film of NiSi (001) on Ca4As2O (001) / r2SCAN+rVV10 (remark: this method failed a lab check: work of separation) / ideal work of separation (W_sep) 1.34 J m⁻²
film of HfN (100) on Sc2O2S (0001) / r2SCAN+rVV10 (remark: this method failed a lab check: work of separation) / ideal work of separation (W_sep) 2.08 J m⁻²